Simulation summary

[r2SCAN] HfPd4Zn2Sn (P4/mmm): average Bader volume of Hf = 12.9 Å^3, average Bader volume of Pd = 18.4 Å^3, average Bader volume of Zn = 12.6 Å^3, average Bader volume of Sn = 16.4 Å^3
[HSE06] OsOCl3 (P42/mnm): calculated min. direct gap = 1.35 eV
[r2SCAN] V5Mo3 (Cmmm): PDOS(EF) of vanadium 3d orbitals per eV per atom of V = 1.17, PDOS(EF) of molybdenum 4d orbitals per eV per atom of Mo = 0.43
[r2SCAN] Sc4InSnC2 (P-6m2): mean energy of the filled tin 5s states measured from the Fermi level = -7.03 eV, Sn 5p orbital occupancy per atom = 2.9, mean energy of the filled tin 5p states measured from the Fermi level = -2.37 eV, C 2p orbital occupancy per atom = 3.5, mean energy of the filled carbon 2p states measured from the Fermi level = -2.13 eV